Calculated properties

ordered In0.6Al0.4P0.4As0.6 [Imm2, #44] by DFT (PBEsol) → directionally averaged hole effective mass (harmonic mean) 0.141 mₑ, modulus of rigidity (Hill average) 33.29 GPa, Hill Young's modulus EH 85.62 GPa, Hill-averaged Poisson ratio 0.286, empirically predicted hardness HV 5.027 GPa
Li2HgSiTe4 [I-42m, #121] by DFT (PBEsol) (remark: doubtful) → directionally averaged hole effective mass (harmonic mean) 0.306 mₑ